Calculations on Cr8Fe15C6 in Fm-3m with GGA-PBE yield a net spin moment of 0.88 μB per atom.